Computed values

Calculations on WCoNi2Al4 [P4/mmm] with HSEsol yield a magnetization M of 0.23 Bohr magnetons per atom. Calculations on the chromium boride Cr3B4 [Immm, no. 71] (uniaxially strained by -2.4% along [001], zero transverse strain) with r2SCAN meta-GGA yield a calculated VBM–CBM gap of 0.00 eV. In experiments on unstrained Cr3B4 (Immm), the band gap is 0 eV (metallic, no gap). Calculations on MnAcTeO6 [P-31c, no. 163] with LAK yield a spin polarization near E_F of 100 % and a maximum local spin moment of 3.789 μ_B. With r2SCAN meta-GGA, we obtain for ordered In0.6Al0.4P0.6Sb0.4 [Imm2, no. 44] ([100] axis strained uniaxially by -0.5%) a longest Al bond length in the first coordination shell of 2.637 Å and an average strain perpendicular to the loading direction of 0.135 %. With r2SCAN meta-GGA, we obtain for Hf3Zr3N2 [R32] a unit cell dimension a of 5.605 Å, a c-axis lattice parameter of 15.65 Å, a calculated density of 9.795 g/cm³, an average distance from each atom to its closest neighbor of 2.241 Å, a minimum distance from Hf to its nearest neighbors of 2.220 Å and a longest Hf bond length in the first coordination shell of 2.220 Å. Calculations on ordered Cu2Cd0.5Hg0.5I4 [Amm2, no. 38] with r2SCAN meta-GGA yield a calculated minimum direct energy gap of 0.973 eV. Calculations on Ta3TiSi2C6 [P3m1, no. 156] with HSE06 hybrid DFT yield a calculated VBM–CBM gap of 0.00 eV. Calculations on Ag3Ba2SrAsSb2 [Amm2] with r2SCAN meta-GGA yield a calculated density of 6.473 g/cm³, an average distance from each atom to its closest neighbor of 3.046 Å, a unit cell dimension a of 4.856 Å, a cell parameter along the b axis of 13.51 Å, a c-axis lattice parameter of 7.856 Å and a ⟨d⟩ from the Ag site to its 12 NNs of 3.394 Å.